Calculated properties

Compound	Symmetry	Case	Method	Remark	Magnetic moment [μB per atom]
Ag2Cr2SnS6	C2/m	C2/m order with 67% unlike pairs	TASK	-	0.55
HfTiBr₆	P-31m, #162	-	MGGAC	doubtful: the k-mesh, or the interpolation on it, may be too coarse	0.07